DFT results

Compound, Symmetry, Case, measured, Method, Computed band gap in LDA [eV]
trigonal MgO9Sr3V2, P-3m1, compare: mixture, -, DFT-LDA, 1.27
rhombohedral LiSb2Te3Th4, R-3m, compare: mixture, -, DFT-LDA, 0.00
C54 Ge2Ti, Fddd, compare: elements, "band gap 0 eV (metallic, no gap)", DFT-LDA, 0.00